First-principles data

Calculations on tetragonal Zn-Al compound Zn$_5$Al$_4$ [I4/mmm] with r²SCAN yield a plasma frequency of 10.99 eV, a rms Fermi velocity of 15.8 ×10⁵ m/s, a resistivity times mean free path of 6.66 ×10⁻¹⁶ Ω m², a lowest plasma frequency of 10.84 eV, a highest plasma frequency of 11.29 eV and a resistivity times mean free path along best axis of 6.29 ×10⁻¹⁶ Ω m².